First-principles data

| compound | symmetry | case | method | remark | result |
|---|---|---|---|---|---|
| Mo6BaS8 Chevrel phase | - | biaxially strained by -1.6% in the (0001) plane | DFT (PBEsol) | - | ΔE vs. the undeformed cell 4.390 meV per atom; average in-plane stress (tensile positive) -2.320 GPa |
| HgGeSe2 | #31 | +2.4% (001) biaxial strain, out-of-plane dimension fixed | PET-MAD-S 1.6+D3(BJ) (machine-learned potential) | doubtful: it relaxed to a cell whose proportions differ from the given one's by over 8% | ΔE vs. the undeformed cell 5.540 meV per atom; average in-plane stress (tensile positive) 1.400 GPa |
| cubic barium zirconate | - | biaxially strained by -1% in the (111) plane | DFT (PBE) | - | ΔE vs. the undeformed cell 2.975 meV per atom; average in-plane stress (tensile positive) -2.940 GPa |
| Pd6TaSc | #123 | uniaxial strain ∥ [001]: +4.5%, transverse dimensions constant | DFT (PBEsol) | - | ΔE vs. the undeformed cell 25.24 meV per atom; σ (uniaxial, tension positive) 11.79 GPa |